Simulation summary

r2SCAN run on HfTaCAs [P-6m2] finished: G = 140 GPa, modulus of elasticity = 344 GPa, Poisson's ratio σ = 0.23, mass per unit volume = 12.5 g/cm3, bulk modulus = 209 GPa, universal elastic anisotropy index = 0.26
r2SCAN run on La3Al11 [Immm] finished: G = 52.1 GPa, modulus of elasticity = 126 GPa, Poisson's ratio σ = 0.21, mass per unit volume = 4.03 g/cm3, bulk modulus = 73.6 GPa, universal elastic anisotropy index = 0.20
r2SCAN run on monoclinic Bi5O7(NO3) [P21/c, monoclinic] finished: G = 20.9 GPa, modulus of elasticity = 52.3 GPa, Poisson's ratio σ = 0.25, mass per unit volume = 7.60 g/cm3, bulk modulus = 34.8 GPa, universal elastic anisotropy index = 0.31
r2SCAN run on tetragonal SrPdAgSi2 [I-4m2, tetragonal] finished: G = 47.0 GPa, modulus of elasticity = 121 GPa, Poisson's ratio σ = 0.29, mass per unit volume = 6.19 g/cm3, bulk modulus = 94.1 GPa, universal elastic anisotropy index = 0.18
r2SCAN run on rhombohedral Sc4PtAu2Zn [R-3m, rhombohedral] finished: G = 41.7 GPa, modulus of elasticity = 111 GPa, Poisson's ratio σ = 0.33, mass per unit volume = 9.22 g/cm3, bulk modulus = 112 GPa, universal elastic anisotropy index = 0.41
r2SCAN run on LaHfN2 [R-3m] finished: G = 125 GPa, modulus of elasticity = 309 GPa, Poisson's ratio σ = 0.24, mass per unit volume = 10 g/cm3, bulk modulus = 194 GPa, universal elastic anisotropy index = 0.08
r2SCAN run on trigonal Mg2NbRh3 [P-3m1, trigonal] finished: G = 81.5 GPa, modulus of elasticity = 211 GPa, Poisson's ratio σ = 0.29, mass per unit volume = 8.27 g/cm3, bulk modulus = 170 GPa, universal elastic anisotropy index = 0.03
r2SCAN run on tetragonal MgPtGa3 [I4mm, tetragonal] finished: G = 27.4 GPa, modulus of elasticity = 74.4 GPa, Poisson's ratio σ = 0.36, mass per unit volume = 8.06 g/cm3, bulk modulus = 87.0 GPa, universal elastic anisotropy index = 1.8
r2SCAN run on triclinic Ag2W2O7 [P-1, triclinic] finished: G = 24.4 GPa, modulus of elasticity = 65.1 GPa, Poisson's ratio σ = 0.33, mass per unit volume = 7.68 g/cm3, bulk modulus = 55.5 GPa, universal elastic anisotropy index = 3.1
r2SCAN+rVV10 run on rhombohedral CuInTeS [R3m, rhombohedral] finished: G = 17.1 GPa, modulus of elasticity = 46.8 GPa, Poisson's ratio σ = 0.37, mass per unit volume = 5.49 g/cm3, bulk modulus = 60.8 GPa, universal elastic anisotropy index = 1.7
r2SCAN run on cubic LaPd4Ag [F-43m, cubic] finished: G = 40.6 GPa, modulus of elasticity = 110 GPa, Poisson's ratio σ = 0.35, mass per unit volume = 10.1 g/cm3, bulk modulus = 126 GPa, universal elastic anisotropy index = 0.14
r2SCAN+rVV10 run on InGaBi2 [I-42d] finished: G = 20.3 GPa, modulus of elasticity = 52.5 GPa, Poisson's ratio σ = 0.29, mass per unit volume = 7.25 g/cm3, bulk modulus = 41.5 GPa, universal elastic anisotropy index = 0.64
r2SCAN run on cubic HfV4Mo [F-43m, cubic] finished: G = 25.3 GPa, modulus of elasticity = 72.7 GPa, Poisson's ratio σ = 0.44, mass per unit volume = 8.79 g/cm3, bulk modulus = 187 GPa, universal elastic anisotropy index = 0.06
r2SCAN run on triclinic Mg2PtSn2 [P-1, triclinic] finished: G = 14.8 GPa, modulus of elasticity = 41.0 GPa, Poisson's ratio σ = 0.38, mass per unit volume = 7.26 g/cm3, bulk modulus = 55.2 GPa, universal elastic anisotropy index = 6.8
r2SCAN run on V2RuGe [Ama2] finished: G = 118 GPa, modulus of elasticity = 300 GPa, Poisson's ratio σ = 0.27, mass per unit volume = 8.62 g/cm3, bulk modulus = 221 GPa, universal elastic anisotropy index = 0.08
r2SCAN run on Mg3SeS2 [Cc] finished: G = 20.0 GPa, modulus of elasticity = 53.5 GPa, Poisson's ratio σ = 0.34, mass per unit volume = 2.51 g/cm3, bulk modulus = 56.2 GPa, universal elastic anisotropy index = 1.3